Simulation summary

compound & space group & method & remark & result \\
\hline
PbCd2ZnSe4 & Pm & BEEF-vdW & - & formation energy per atom -0.54 eV/atom \\
Al1 Cu2 S3 Sc1 Se1 & P1 & PET-MAD-S 1.6 (machine-learned potential) & - & wavenumber of the lowest-lying optical phonon at the Brillouin zone centre (negative if imaginary) 61.00 cm⁻¹ \\
TaNb3N4O4 & Cm & PBEsol & - & polycrystalline transverse sound velocity 3.332 km/s; Debye temperature (elastic) 470.6 K \\
Al1 N3 Sc1 Y1 & P3m1 & PET-OMAD-S (machine-learned potential) & without LO-TO splitting & highest phonon wavenumber at q = 0 (without LO–TO splitting) 675 cm⁻¹ \\